Calculated properties

Compound, Case, Theory, Remark, Result
electron-induced dipolar dissociation of gaseous Sc(SiH3)Cl2 into ScCl2⁺ and SiH3⁻, -, B2GP-PLYP-D3(BJ)//ωB97X-D3(BJ), not checked against measurements, thermochemical threshold Eth(0 K) 8.29 eV
"clean, distorted cubic TaN(100) surface", "C atom (in C2H6N; bonded to 3 H and N; one of 2 alike) of reacted SiMe3(NMe2) (split into C3H9Si (on N) and C2H6N (on Ta)), coverage 0.65 per nm²", r2SCAN ΔSCF on r2SCAN+rVV10 geometries, "not checked against measurements; the thin slab distorts; the surface is metastable, as it has a lower form; the slab is probably too thin, so it may be 0.4 eV off; other products may be lower", "C 1s BE shift from C attached to 3 H and one N in TMSDMA vapor, after addition of the adsorbate-free substrate's work function -1.89 eV; C 1s core-electron binding-energy shift excluding final-state screening, relative to C coordinated by 3 H and N in gas-phase SiMe₃(NMe₂), once the work function of the surface without adsorbates is added 0.36 eV; electronic relaxation component of the C 1s core-electron binding energy (CEBE) shift from C coordinated by 3 H and one N in gas-phase N,N-dimethyltrimethylsilylamine, corrected by adding the adsorbate-free substrate's work function -2.25 eV"
the reaction IrO(CH2CHCH2)* → Ir(CH2CHCH2)* + O* on Ir(111), -, harmonic transition-state theory on r2SCAN+rVV10//rev-vdW-DF2, the same calculation in rev-vdW-DF2 missed its lab check on barriers, "log10 of the forward rate constant in s⁻¹ at 200 °C 8.9; log10 of the forward rate constant in s⁻¹ at 300 °C 9.7; log10 of the forward rate constant in s⁻¹ at 400 °C 10.3; log10(k_rev/s⁻¹) at 300 °C, per site at unit coverages 7.3"
aqueous oxidation of the Si-As bond of Si(OH)3-AsH2 (a cluster model of arsenic-doped silicon) by HO2⁻, "3 further explicit waters, etchant at 1 mol/L, multistep oxidation", ωB97M-V/C-PCM//B3LYP-D4, this method missed its lab check, Gibbs energy of activation at 25 °C taken as the largest increase from the reactants or any preceding minimum 41.3 kJ mol⁻¹; log10 of the per-bond transition state theory rate in s⁻¹ at 25 °C in 1 M etchant 5.6